crystal, symmetry, system, method, remark, M_tot per cell [μ_B], maximum spin magnetic moment on a single atom [μ_B]
B1 barium monosulfide, -, "lanthanum substitutional on barium (La_Ba), with 6.25% lanthanum", LDA, doubtful, 0.000, 0.000
Mo2STe3, "P3m1, No. 156", "antimony substitutional on tellurium (Sb_Te) (site 3 of 3), with 16.7% antimony", rev-vdW-DF2, doubtful, 0.215, 0.130
scheelite-type LuVO4, I41/a, "neutral V vacancy, 24-atom cell", PBE, -, 5, 0.787
MgHfSi2O7, C2, "Al substituting for Si, 1 in 6", r2SCAN, -, 1, 0.354
AlB3N4, Pm, "neutral B vacancy (site 3 of 3), 32-atom cell", rev-vdW-DF2, "doubtful: the moment doesn't fit the electron count, so bands are partly filled on this k-mesh", 1.384, 0.374
w-boron monoarsenide, -, "selenium substitutional on arsenic (Se_As), (0001)-oriented, in-plane biaxial strain of -2%, 1 of 18 sites doped", PBEsol, doubtful, 0.246, 0.010
TaNbO5, "Immm, No. 71", "neutral oxygen vacancy (V_O) (site 1 of 5), supercell of 42 atoms", PBE, "doubtful: the moment doesn't fit the electron count, so bands are partly filled on this k-mesh", 0.787, 0.077
boron nitride (BN), "Fmm2, No. 42", "neutral nitrogen vacancy (V_N), supercell of 24 atoms", LDA, doubtful, 0.436, 0.017